Computed values

formula, space group, theory, remark, heat of formation [eV atom⁻¹]
ScInGa₄Al₂N₈, I4̄m2, rev-vdW-DF2, doubtful: it includes the strain energy of another functional's geometry, -0.83
Li4CaPbTa4O14, Cmmm, GGA-PBEsol, -, -2.68